{"compound": "CrNaSe₂", "space_group": "R3̄m", "system": "+1.5% uniaxial strain along [1-100]", "method": "LDA", "largest single-site spin moment (m_max) [Bohr magnetons]": 3.329, "measured": "unstrained CrNaSe2 (R-3m): ordered moment = 2.36 μB (for Cr, powder neutron diffraction)"}
{"compound": "VTi₂CN₂", "space_group": "Imm2", "method": "PBEsol", "ρ_calc [g/cm³]": 5.629, "mean nearest-neighbour distance [Å]": 2.069, "lattice parameter a [Å]": 2.958, "length of lattice vector b [Å]": 4.189, "c [Å]": 8.889, "mean bond length between the V site and its 6 nearest neighbours [Å]": 2.089}
{"compound": "ordered Mg₀.₂₅Hg₀.₂₅Zn₀.₅Te", "space_group": "P4̄m2", "system": "-2.25% uniaxial strain along [100]", "method": "PBE+D3", "remark": "without LO-TO splitting", "maximum zone-center phonon frequency (no LO-TO splitting) [cm-1]": 291}
{"compound": "SnTi₃S₈", "system": "two-dimensional (2D) nanosheet", "method": "PBE", "formation energy per atom [eV/atom]": -1.02}
{"compound": "NbFeBa₂O₆", "space_group": "P4/mmm", "method": "LDA", "remark": "not the ground state", "total magnetic moment per atom [μ_B/atom]": 0.37}
{"compound": "CdHgPBr", "space_group": "Pmm2", "system": "at 4 GPa", "method": "vdW-DF-cx", "hole effective mass (harmonic mean over directions) [mₑ]": 0.673}
{"compound": "ReC₂", "space_group": "P6₃/mmc", "system": "on the lattice of ReB2", "method": "PBEsol", "DOS within ~0.2 eV of E_F [states/eV per atom]": 0.591, "Drude plasma energy ħω_p averaged over directions [eV]": 8.345, "free-carrier plasma energy in the ab plane [eV]": 7.830, "bare c-axis plasma frequency ω_p,c [eV]": 9.290, "directionally averaged resistivity–mean free path product [10⁻¹⁶ Ω m²]": 4.629, "basal-plane resistivity scaling figure of merit (ρ_0λ) [10⁻¹⁶ Ω m²]": 5.702}
{"compound": "TaAs₂", "space_group": "I4/mmm", "method": "PBE+D3(BJ)", "ρ_calc [g/cm³]": 11.23, "mean nearest-neighbour distance [Å]": 2.762, "lattice parameter a [Å]": 3.394, "c [Å]": 8.493, "mean bond length between the Ta site and its 8 nearest neighbours [Å]": 2.768, "measured": "TaAs2 (NbAs2 type, C2/m): density = 10.34 g/cm³ (X-ray density, X-ray diffraction)"}
{"compound": "Ga3AlAs4", "space_group": "P-4m2", "method": "LDA", "remark": "without LO-TO splitting", "maximum zone-center phonon frequency (no LO-TO splitting) [cm-1]": 385}
{"compound": "α-AlLiO₂", "system": "+1.6% uniaxial strain along [1-100]", "method": "PBE", "lowest optical-branch frequency at the BZ center (negative for an imaginary mode) [cm-1]": 209.6}
{"compound": "In₂AlSc₃N₆", "space_group": "P31m", "method": "PBEsol", "formation energy per atom [eV/atom]": -1.11}
{"compound": "NbTaTiN₃", "space_group": "C2/c", "method": "revPBE", "DOS within ~0.4 eV of E_F [states/eV per atom]": 0.374}
{"compound": "MgAlCH", "space_group": "P4/mmm", "system": "+0.75% uniaxial strain along [110]", "method": "SevenNet-0 (machine-learned potential)", "remark": "doubtful: it relaxed to a cell whose proportions differ from the given one's by over 8%", "atomic volume [A^3/atom]": 9.6}
{"compound": "pyrite TiO₂", "method": "vdW-DF-C09", "formation energy per atom [eV/atom]": -3.30, "measured": "TiO2 (rutile, P42/mnm): formation enthalpy = -912 kJ/mol (298 K)"}
{"compound": "NbGe₂Sb", "space_group": "R3m", "method": "r²SCAN", "atomic volume [A^3/atom]": 20.7}
{"compound": "TiOsTe", "space_group": "F-43m", "method": "HSE06", "theoretical direct gap E_g,dir [eV]": 1.316}